DFT results

## K₂Se₃ (space group No. 36)
r²SCAN+rVV10 results
crystallographic density Dx: 3.50 g cm⁻³
energy above the convex hull of competing phases: -40 meV per atom
atomisation energy per atom: 2.95 eV per atom
measured: density = 3.31 g/cm³ (directly measured, not X-ray density)

## Rh₄Ru₃P₄ (space group No. 187)
DFT (r2SCAN) results
crystallographic density Dx: 9.44 g cm⁻³
energy above the convex hull of competing phases: 197 meV per atom
atomisation energy per atom: 5.44 eV per atom
density of states at the Fermi energy: 0.57 per eV per atom